CoNdBa3O6 (#167) | PBE+U | a: 10.34 Å | unit-cell edge length c: 11.69 Å